{"formula": "reaction Rh(acac)(cod)* → Rh(acac)* + cod* on Rh(111) precovered with 5.7 NH per nm²", "case": "1.57 nm² cell, acac: acetylacetonate, cod: 1,5-cyclooctadiene", "xc": "harmonic transition-state theory on r2SCAN+rVV10//rev-vdW-DF2", "remark": "the same calculation in rev-vdW-DF2 missed its lab check on clean surfaces' barriers; only an estimate, as no saddle converged; the slab's lower magnetic state isn't used; may be too fast, as any rise to the separated fragments isn't counted", "log10 of the rate constant of the forward reaction in s⁻¹ at 200 °C": -6.0, "log10 of the rate constant of the forward reaction in s⁻¹ at 300 °C": -2.3, "log10 of the rate constant of the forward reaction in s⁻¹ at 400 °C": 0.3}
{"formula": "the reaction CH3CH2CHC* → CH3CHCHC* + H* on Pt(111)", "xc": "harmonic transition-state theory on optB88-vdW//rev-vdW-DF2", "remark": "the same calculation in rev-vdW-DF2 missed its lab check on barriers", "log10 of the rate constant of the forward reaction in s⁻¹ at 200 °C": 5.7, "log10 of the rate constant of the forward reaction in s⁻¹ at 300 °C": 7.1, "log10 of the rate constant of the forward reaction in s⁻¹ at 400 °C": 8.0, "log10(k_rev/s⁻¹) at 300 °C, per site at unit coverages": 7.9}
{"formula": "cyclo[CH2CH2CH2CH2CH2CH]* → cyclo[CH2CH2CH2CH2CHCH]* + H* on Si/Ti-terminated Ti5Si3(0001)", "xc": "harmonic transition-state theory on rev-vdW-DF2", "remark": "this method missed its lab check on barriers; the program warned about an electronic state", "log10 of the rate constant of the forward reaction in s⁻¹ at 200 °C": 4.6, "log10 of the rate constant of the forward reaction in s⁻¹ at 300 °C": 6.1, "log10 of the rate constant of the forward reaction in s⁻¹ at 400 °C": 7.2, "log10(k_rev/s⁻¹) at 300 °C, per site at unit coverages": -1.2}
{"formula": "elementary step CoH* → Co* + H* on Co/Si-terminated CoSi2(110)", "xc": "harmonic transition-state theory on rev-vdW-DF2", "remark": "this method missed its lab check on barriers", "log10 of the rate constant of the forward reaction in s⁻¹ at 200 °C": 9.9, "log10 of the rate constant of the forward reaction in s⁻¹ at 300 °C": 10.4, "log10 of the rate constant of the forward reaction in s⁻¹ at 400 °C": 10.8, "log10(k_rev/s⁻¹) at 300 °C, per site at unit coverages": 9.7}
{"formula": "H abstraction from adsorbed SiHOC(CH3)(CHC(CH3)(O)) to give adsorbed SiOC(CH3)(CHC(CH3)(O)) and adsorbed H on the Sc/Si-terminated ScSi(010) surface (axes c < a < b)", "xc": "harmonic transition-state theory on rev-vdW-DF2", "remark": "this method missed its lab check on barriers; the barrier may be too low, as DFT didn't follow the whole path", "log10 of the rate constant of the forward reaction in s⁻¹ at 200 °C": 5.5, "log10 of the rate constant of the forward reaction in s⁻¹ at 300 °C": 6.9, "log10 of the rate constant of the forward reaction in s⁻¹ at 400 °C": 7.9, "log10(k_rev/s⁻¹) at 300 °C, per site at unit coverages": 6.6}
{"formula": "reaction Ir(hfac)(CO)2* → Ir(CO)2* + hfac* on Ir(111) precovered with 7.4 Si per nm²", "case": "1.61 nm² cell, hfac: hexafluoroacetylacetonate", "xc": "harmonic transition-state theory on r2SCAN+rVV10//rev-vdW-DF2", "remark": "the same calculation in rev-vdW-DF2 missed its lab check on clean surfaces' barriers; the surface itself rearranges; only an estimate, as no saddle converged; may be too fast, as any rise to the separated fragments isn't counted", "log10 of the rate constant of the forward reaction in s⁻¹ at 200 °C": -1.4, "log10 of the rate constant of the forward reaction in s⁻¹ at 300 °C": 1.1, "log10 of the rate constant of the forward reaction in s⁻¹ at 400 °C": 2.9}
{"formula": "reaction Ru(EtCp)(dmpd)* → Ru(EtCp)* + dmpd* on Ru(10-15) precovered with 1.2 (EtCp) per nm²", "case": "1.69 nm² cell, dmpd: 2,4-dimethylpentadienyl", "xc": "harmonic transition-state theory on optB88-vdW//rev-vdW-DF2", "remark": "the same calculation in rev-vdW-DF2 missed its lab check on clean surfaces' barriers; may be too fast, as any rise to the separated fragments isn't counted", "log10 of the rate constant of the forward reaction in s⁻¹ at 200 °C": 12.1, "log10 of the rate constant of the forward reaction in s⁻¹ at 300 °C": 12.2, "log10 of the rate constant of the forward reaction in s⁻¹ at 400 °C": 12.2, "log₁₀ of the reaction probability per gas-surface collision at 300 °C, without blocking by the layer": 0.0}
{"formula": "the reaction Mo(C6H6)(CO)3* → Mo(CO)3* + C6H6* on Mo(110) precovered with 9.1 NH per nm²", "case": "1.75 nm² cell", "xc": "harmonic transition-state theory on RPBE//rev-vdW-DF2", "remark": "the layer rearranges into a lower form than its reference; counts from the reactant's rearranged layer; the top may be too high, as its layer is in a higher form than the reactant's; only an estimate, as no saddle converged; may be too fast, as any rise to the separated fragments isn't counted", "log10 of the rate constant of the forward reaction in s⁻¹ at 200 °C": -4.7, "log10 of the rate constant of the forward reaction in s⁻¹ at 300 °C": -1.3, "log10 of the rate constant of the forward reaction in s⁻¹ at 400 °C": 1.1}
{"formula": "the reaction MoCp2* + H* → Mo(Cp)* + CpH* on Si-terminated hexagonal MoSi2(10-11)", "xc": "harmonic transition-state theory on rev-vdW-DF2", "remark": "this method missed its lab check on barriers; the surface itself rearranges; the path may rise further; only an estimate, as no saddle converged", "log10 of the site-normalized forward rate constant in s⁻¹ at unit coverages, 200 °C": -2.1, "log10 of the site-normalized forward rate constant in s⁻¹ at unit coverages, 300 °C": 0.7, "log10 of the site-normalized forward rate constant in s⁻¹ at unit coverages, 400 °C": 2.7}
{"formula": "CH4* → CH3* + H* on a NiSi(111) slab (Ni/Si-terminated) with a preadsorbed CH3 coverage of 5.2 nm⁻²", "case": "in-plane cell area 1.16 nm²", "xc": "harmonic transition-state theory on r2SCAN+rVV10//rev-vdW-DF2", "remark": "the same calculation in rev-vdW-DF2 missed its lab check on clean surfaces' barriers", "log10 of the rate constant of the forward reaction in s⁻¹ at 200 °C": -6.3, "log10 of the rate constant of the forward reaction in s⁻¹ at 300 °C": -3.4, "log10 of the rate constant of the forward reaction in s⁻¹ at 400 °C": -1.3, "log10(k_rev/s⁻¹) at 300 °C, per site at unit coverages": 5.8, "log₁₀ of the reaction probability per gas-surface collision at 300 °C, without blocking by the layer": -15.0}
{"formula": "dissociation of adsorbed CH3NH into adsorbed CH3 and NH on the Al-terminated NiAl(100) surface", "xc": "harmonic transition-state theory on optB88-vdW//rev-vdW-DF2", "remark": "the same calculation in rev-vdW-DF2 missed its lab check on barriers", "log10 of the rate constant of the forward reaction in s⁻¹ at 200 °C": -7.2, "log10 of the rate constant of the forward reaction in s⁻¹ at 300 °C": -3.4, "log10 of the rate constant of the forward reaction in s⁻¹ at 400 °C": -0.8, "log10(k_rev/s⁻¹) at 300 °C, per site at unit coverages": -10.1}
{"formula": "AlH(CH3)2Cl* → Al(CH3)2Cl* + H* on Al/Cu-terminated η2-CuAl(001) (axes b < c < a)", "xc": "harmonic transition-state theory on rev-vdW-DF2", "remark": "this method missed its lab check on barriers", "log10 of the rate constant of the forward reaction in s⁻¹ at 200 °C": 6.2, "log10 of the rate constant of the forward reaction in s⁻¹ at 300 °C": 7.2, "log10 of the rate constant of the forward reaction in s⁻¹ at 400 °C": 7.9, "log10(k_rev/s⁻¹) at 300 °C, per site at unit coverages": 8.1}
{"formula": "reaction RuCp2* → Ru(cyclo[CCHCHCHCH])(Cp)* + H* on Al-terminated RuAl(100) precovered with 22.3 Ru per nm²", "case": "in-plane cell area 1.61 nm²", "xc": "harmonic transition-state theory on RPBE//rev-vdW-DF2", "remark": "an adsorbate's ring lies on the surface, and has nearly left its metal; it may split as it lands; the program warned about an electronic state; the search may have missed a lower arrangement of the layer; may be too fast, as any rise to the separated fragments isn't counted", "log10 of the rate constant of the forward reaction in s⁻¹ at 200 °C": 3.2, "log10 of the rate constant of the forward reaction in s⁻¹ at 300 °C": 5.0, "log10 of the rate constant of the forward reaction in s⁻¹ at 400 °C": 6.3}
{"formula": "the reaction Co(iPr-amd)2* → Co(CH3CH(CH3)NC(CH3)NC(CH3)CH3)(iPr-amd)* + H* on Co/Si-terminated CoSi(100) precovered with 2.6 CH3 per nm²", "case": "1.56 nm² cell, iPr-amd: N,N'-diisopropylacetamidinate", "xc": "harmonic transition-state theory on rev-vdW-DF2", "remark": "this method missed its lab check on clean surfaces' barriers; a bond is so stretched that an adsorbate may be little more than its pieces; the barrier may be far too high, as the path may not begin at the reactant's lowest pose; may be too fast, as any rise to the separated fragments isn't counted", "log10 of the rate constant of the forward reaction in s⁻¹ at 200 °C": 4.8, "log10 of the rate constant of the forward reaction in s⁻¹ at 300 °C": 6.4, "log10 of the rate constant of the forward reaction in s⁻¹ at 400 °C": 7.5}
{"formula": "SiClI3(ads) → SiClI2(ads) + I(ads) on Si-terminated Mo5Si3(110)", "xc": "harmonic transition-state theory on optB88-vdW//rev-vdW-DF2", "remark": "the same calculation in rev-vdW-DF2 missed its lab check on barriers", "log10 of the rate constant of the forward reaction in s⁻¹ at 200 °C": 0.5, "log10 of the rate constant of the forward reaction in s⁻¹ at 300 °C": 2.7, "log10 of the rate constant of the forward reaction in s⁻¹ at 400 °C": 4.2, "log10(k_rev/s⁻¹) at 300 °C, per site at unit coverages": -2.3, "log10 of the reactive sticking coefficient at 300 °C": 0.0}
{"formula": "the reaction SiFI2* → SiFI* + I* on Si-terminated ZrSi2(021) (axes c < a < b)", "xc": "harmonic transition-state theory on optB88-vdW//rev-vdW-DF2", "remark": "the same calculation in rev-vdW-DF2 missed its lab check on barriers", "log10 of the rate constant of the forward reaction in s⁻¹ at 200 °C": 10.1, "log10 of the rate constant of the forward reaction in s⁻¹ at 300 °C": 10.6, "log10 of the rate constant of the forward reaction in s⁻¹ at 400 °C": 10.9, "log10(k_rev/s⁻¹) at 300 °C, per site at unit coverages": 3.0}